First-principles data

crystal & space group & case & method & remark & result \\
\hline
Mg2GeSiN4 & Pc & - & DFT (PBE) & doubtful: it includes the strain energy of another functional's geometry & formation energy -0.88 eV/atom \\
2H delafossite InCuO2 & - & -1.2% biaxial strain in the (0001) plane & DFT (PBEsol) & - & lowest optical phonon at the zone centre (negative if imaginary) 36.53 cm⁻¹ \\
Li2TaVO6 & R3 & +3% uniaxial strain along [0001] & DFT (PBE) & - & lattice constant a 5.074 Å; lattice constant c 14.11 Å; density 5.410 g/cm³; mean distance to the nearest neighbour 1.861 Å; shortest distance from Ta to its first shell of neighbours 1.875 Å; longest distance from Ta to its first shell of neighbours 1.875 Å \\
Cd3PSb & No. 156 & at 2 GPa & PET-OMat-S (machine-learned potential) & - & volume 24.1 Å³/atom \\